Computed values

Formula & System & Method & Remark & Result \\
\hline
the transition state of the gas-phase ligand exchange HfH(CH3O)3 + SiH4 → HfH2(CH3O)2 + SiH3OCH3 & singlet path & ωB97X-D3(BJ) & - & magnitude of the imaginary wavenumber 266 cm⁻¹; r_Hf–Si (extra reactant–reactant bond) 3.12 Å; MBO(Hf–Si) for the additional bond between reactants 1 and 2 0.17; Hirshfeld group charge Q of the atoms originating from the first reactant 0.13 e \\
the transition state of the gas-phase addition MoO2(acac)2 + BH3 → MoH(O)(BH2O)(acac)2 & singlet path, step 2 of 2; acac: acetylacetonate & ωB97X-D3(BJ) & - & magnitude of the imaginary wavenumber 232 cm⁻¹; Hirshfeld group charge Q of the atoms originating from the first reactant 0.02 e \\
gas-phase protolysis transition state [HfF4···CH3CH(CH3)OH]‡ leading to Hf(CH3CH(CH3)O)F3 + HF & singlet PES & ωB97X-D3(BJ) & - & magnitude of the imaginary wavenumber 84 cm⁻¹; Hirshfeld group charge Q of the atoms originating from the first reactant -0.08 e \\
transition structure for formation of ZrBrCl3 and BBr2Cl via gas-phase ligand exchange of ZrCl4 with BBr3 & step 1 of 2 on the singlet surface & ωB97X-D3(BJ) & - & magnitude of the imaginary wavenumber 166 cm⁻¹; Hirshfeld group charge Q of the atoms originating from the first reactant -0.06 e \\
transition state of the gas-phase addition Nb((CH3)3CN)(N(CH3)2)3 + CH3OH → Nb((CH3)3CNH)(N(CH3)2)3(CH3O) & singlet PES & ωB97X-D3(BJ) & - & magnitude of the imaginary wavenumber 1378 cm⁻¹; r_Nb–H (extra reactant–reactant bond) 2.15 Å; MBO(Nb–H) for the additional bond between reactants 1 and 2 0.14; Hirshfeld group charge Q of the atoms originating from the first reactant 0.15 e \\
transition state of the gas-phase reaction Ru(cyclo[CHCHCHCHN])(EtCp) + Si(OH)3(Si(OH)3) → Ru(Si(OH)3)(EtCp) + Si(OH)3(cyclo[NCHCHCHCH]) & singlet path; second reactant: a molecular model of an oxygen vacancy, which is an Si-Si bond; surface modeled: silica & ωB97X-D3(BJ) & another of the model's groups binds in the highest saddle, which may lie too low & magnitude of the imaginary wavenumber 132 cm⁻¹; r_Ru–O (extra reactant–reactant bond) 2.24 Å; MBO(Ru–O) for the additional bond between reactants 1 and 2 0.44; r_Ru–Si (extra reactant–reactant bond) 2.32 Å; MBO(Ru–Si) for the additional bond between reactants 1 and 2 0.78; Hirshfeld group charge Q of the atoms originating from the first reactant 0.17 e \\
VCl4 + H2O2 → V(OOH)Cl3 + HCl protolysis transition state in the gas phase & along the doublet reaction coordinate & ωB97X-D3(BJ) & - & magnitude of the imaginary wavenumber 825 cm⁻¹; Hirshfeld group charge Q of the atoms originating from the first reactant -0.18 e; α minus β electron population on the first reactant's atoms 1.00 \\
saddle point of the gas-phase protolysis reaction VOCl3 + HN(CH3)2 → VO(N(CH3)2)Cl2 + HCl & singlet PES & ωB97X-D3(BJ) & - & magnitude of the imaginary wavenumber 972 cm⁻¹; Hirshfeld group charge Q of the atoms originating from the first reactant -0.25 e \\
the transition state of the gas-phase oxygen transfer IrH(PF3)3 + N2O → IrH(O)(PF3)3 + N2 & triplet path, step 2 of 2 & ωB97X-D3(BJ) & - & magnitude of the imaginary wavenumber 644 cm⁻¹; Hirshfeld group charge Q of the atoms originating from the first reactant 0.31 e; α minus β electron population on the first reactant's atoms 0.88 \\
transition state of the gas-phase silylation Co(acac)2 + SiH2Cl2 → Co(SiHCl2)(acac) + Hacac & quartet path; Hacac: acetylacetone (enol), acac: acetylacetonate & ωB97X-D3(BJ) & - & magnitude of the imaginary wavenumber 1260 cm⁻¹; r_Co–H (extra reactant–reactant bond) 1.81 Å; MBO(Co–H) for the additional bond between reactants 1 and 2 0.20; Hirshfeld group charge Q of the atoms originating from the first reactant 0.09 e; α minus β electron population on the first reactant's atoms 2.90 \\
transition structure for formation of RhF5I and SiH2FI via gas-phase ligand exchange of RhF6 with SiH2I2 & quartet path, step 2 of 2 & ωB97X-D3(BJ) & - & magnitude of the imaginary wavenumber 86 cm⁻¹; Hirshfeld group charge Q of the atoms originating from the first reactant -0.24 e; α minus β electron population on the first reactant's atoms 2.06 \\
the transition state of the gas-phase oxidative addition TaHCp2 + NH3 → TaH2(NH2)Cp2 & triplet path & ωB97X-D3(BJ) & - & magnitude of the imaginary wavenumber 1058 cm⁻¹; hydrogen–hydrogen distance for the additional bond joining the two reactants 0.97 Å; Mayer bond order of the additional H–H bond between the two reactants 0.49; Hirshfeld group charge Q of the atoms originating from the first reactant 0.06 e; α minus β electron population on the first reactant's atoms 1.83 \\
the transition state of the gas-phase protolysis BBr3 + (CH3)3CNH2 → BBr2NHC(CH3)3 + HBr & singlet path & ωB97X-D3(BJ) & - & magnitude of the imaginary wavenumber 256 cm⁻¹; Hirshfeld group charge Q of the atoms originating from the first reactant -0.34 e \\
transition state of the gas-phase abstraction Rh(Me-amd)(CO)2 + F → Rh(CH3NC(CH3)NCH2)(CO)2 + HF & doublet path; Me-amd: N,N'-dimethylacetamidinate & ωB97X-D3(BJ) & - & magnitude of the imaginary wavenumber 1141 cm⁻¹; r_Rh–F (extra reactant–reactant bond) 2.44 Å; MBO(Rh–F) for the additional bond between reactants 1 and 2 0.27; Hirshfeld group charge Q of the atoms originating from the first reactant 0.39 e; α minus β electron population on the first reactant's atoms 0.86 \\
transition state of the gas-phase oxidative addition Mo(EtCp)2 + SiH4 → MoH(EtCp)2(SiH3) & singlet PES & ωB97X-D3(BJ) & spin-contaminated & magnitude of the imaginary wavenumber 214 cm⁻¹; Hirshfeld group charge Q of the atoms originating from the first reactant 0.02 e; magnitude of the net spin population on the first reactant's atoms 0.06 \\